DFT results

Compound  Symmetry  Case  Method  Remark  Result
ordered Mg$_{0.2}$Zn$_{0.8}$O  I-4m2, tetragonal  (100) in-plane biaxial strain of -3%  GGA-PBE  -  harmonic average of the effective mass of holes over crystal directions 0.644 mₑ; energy difference ΔE with respect to the unstrained lattice 14.61 meV/atom; avg. in-plane stress (+ = tension) -6.061 GPa
Pb2WMoO8  I-4  -  optB88-vdW  -  harmonic average of the effective mass of holes over crystal directions 1.562 mₑ
HfO$_2$  C2/m, monoclinic  (100) in-plane biaxial strain of -1.6%  GGA-PBE  doubtful  harmonic average of the effective mass of holes over crystal directions 3.437 mₑ
MgCrO$_4$  Cmcm, orthorhombic  +2% axial strain along [001] at fixed cross-section  GGA-PBEsol  -  harmonic average of the effective mass of holes over crystal directions 2.091 mₑ; energy difference ΔE with respect to the unstrained lattice 1.052 meV/atom; axial stress under uniaxial loading (tensile positive) 1.821 GPa
SiO2  Pna21  +1.5% biaxial strain in the (001) plane  PBE+D3(BJ)  doubtful  harmonic average of the effective mass of holes over crystal directions 2.041 mₑ
LaAgO2  R-3m  on the lattice of LuAgO2  GGA-PBEsol  -  harmonic average of the effective mass of holes over crystal directions 0.563 mₑ
WO$_3$  P4/nmm, tetragonal  shear strain of +3% between the [001] and [110] directions  WC  doubtful  harmonic average of the effective mass of holes over crystal directions 1.684 mₑ
Bi2BrICl4  -  sheet  GGA-PBE  -  harmonic average of the effective mass of holes over crystal directions 2.828 mₑ
ordered Sn$_{0.5}$Ge$_{0.5}$O$_2$  Pnc2, orthorhombic  (001) in-plane biaxial strain of -1.5%  GGA-PBEsol  doubtful  harmonic average of the effective mass of holes over crystal directions 2.416 mₑ
tetragonal SrWO$_4$  -  -  optB88-vdW  doubtful  harmonic average of the effective mass of holes over crystal directions 2.446 mₑ
ordered Ga$_{0.75}$Al$_{0.25}$P$_{0.25}$As$_{0.75}$  Cm, monoclinic  (010) in-plane biaxial strain of +2.4%  PBEsol+D3  -  harmonic average of the effective mass of holes over crystal directions 0.117 mₑ
LaLuO3  P3m1  -  GGA-PBE  doubtful  harmonic average of the effective mass of holes over crystal directions 1.148 mₑ
ScBiO$_3$  R32, rhombohedral  -  r²SCAN  -  harmonic average of the effective mass of holes over crystal directions 0.770 mₑ
ordered AlP$_{0.5}$As$_{0.5}$  P3m1, trigonal  shear strain of +1.2% between the [1-100] and [0001] directions  GGA-PBEsol  -  harmonic average of the effective mass of holes over crystal directions 0.329 mₑ; energy difference ΔE with respect to the unstrained lattice 0.323 meV/atom; shear stress σ$_s$ 0.397 GPa
SbAgF$_4$  R-3m, rhombohedral  -  GGA-PBE  doubtful  harmonic average of the effective mass of holes over crystal directions 4.834 mₑ
ordered Sr$_{0.5}$Ca$_{0.5}$TiO$_3$  Cmmm, orthorhombic  -  PBE+U  -  harmonic average of the effective mass of holes over crystal directions 1.140 mₑ
RbLiTa2O6  Pmm2  -  GGA-PBE  doubtful  harmonic average of the effective mass of holes over crystal directions 1.877 mₑ
KAgTa$_2$O$_6$  R32, rhombohedral  -  PBE+U  doubtful  harmonic average of the effective mass of holes over crystal directions 2.175 mₑ
TiGeSi2N4O2  P1  -1% uniaxial strain along [010]  GGA-PBEsol  doubtful  harmonic average of the effective mass of holes over crystal directions 3.448 mₑ
CdSnO2  P21/m  -  GGA-PBE  -  harmonic average of the effective mass of holes over crystal directions 0.886 mₑ
MgAl$_2$N$_2$  R-3m, rhombohedral  -  GGA-PBE  -  harmonic average of the effective mass of holes over crystal directions 0.726 mₑ
Ga2TeSe  P-6m2  -3% biaxial strain in the (0001) plane, other dimensions held  PBE+D3(BJ)  -  harmonic average of the effective mass of holes over crystal directions 0.236 mₑ; energy difference ΔE with respect to the unstrained lattice 17.58 meV/atom; avg. in-plane stress (+ = tension) -3.526 GPa
KNaMgF4  I4mm  -3.6% biaxial strain in the (001) plane, other dimensions held  mBJ  doubtful  harmonic average of the effective mass of holes over crystal directions 6.293 mₑ
ordered Si$_{0.5}$Ge$_{0.5}$  Cm, monoclinic  (010) in-plane biaxial strain of -1%  GGA-PBEsol  -  harmonic average of the effective mass of holes over crystal directions 0.145 mₑ; energy difference ΔE with respect to the unstrained lattice 2.537 meV/atom; avg. in-plane stress (+ = tension) -1.874 GPa